First-principles data

Bi4GeTe7 [P-3m1] by r2SCAN + SOC (remark: The undoped crystal's own electrons and holes change the coefficient by 10 μV/K or more up to 10¹⁹ per cm³ at 300 K, up to 10²⁰ at 600 K and up to 10²⁰ at 900 K, and the second set's often at heavier doping and lower temperature too. Those values, of which some even have their sign reversed, hang on the gap, and on giving electrons and holes the same relaxation time. r2SCAN can close a real gap. HSE06 gives these bands a gap of 0.01 eV) => undoped conductivity over relaxation time (a, 300 K) 0.78 ×10¹⁸ per Ω m s, undoped conductivity over relaxation time (a, 600 K) 3.1 ×10¹⁸ per Ω m s, undoped conductivity over relaxation time (a, 900 K) 6.3 ×10¹⁸ per Ω m s
TlTbTe2 [R-3m], 300 K by r2SCAN+rVV10 => frequency below which heat is carried in 100 nm grains (50%) 32 cm-1, frequency below which heat is carried in 100 nm grains (90%) 115 cm-1